Computed values

pristine Al(111), ordered monolayer of the carboxylic acid C7H6O2 (R-COOH → RCOO* + ½ H2, R = phenyl), 3.63 molecules per nm², 1 per cell by rev-vdW-DF2 (remark: this kind of calculation missed its lab check) => monolayer thickness (from the uncoated surface's top atom to the molecules', not counting H) 7.0 Å
bare hexagonal La2O3(0001), ordered monolayer of the amine C12H27N (R-NH2 → RNH2*, R = dodecyl), 2.99 molecules per nm², 2 per cell by rev-vdW-DF2 (remark: this kind of calculation missed its lab check) => monolayer thickness (from the uncoated surface's top atom to the molecules', not counting H) 9.8 Å
Si(111), with one OH on each top Si atom, ordered monolayer of the silanetriol C18H40O3Si (O-H* + R-Si(OH)3 → O-Si(OH)2R* + H2O, R = octadecyl), 3.13 molecules per nm², 2 per cell by rev-vdW-DF2 (remark: this kind of calculation missed its lab check; the silanes aren't cross-linked) => monolayer thickness (from the uncoated surface's top atom to the molecules', not counting H) 14.9 Å